The reaction 1/2 O2(g) → O(surface) on 1.6 O per nm² adsorbed on Ge(100)-(2×1) with both atoms of every dimer singly capped by Cl (lateral cell area of 1.28 nm²) was studied in HSE06//r2SCAN+rVV10 (remark: r2SCAN+rVV10 missed its lab check on metals; a rebuilt layer, which a real surface needn't reach), where its average reaction energy from zero to this coverage equals -2.32 eV and its average reaction energy from 0.8 per nm² to this coverage equals -2.31 eV.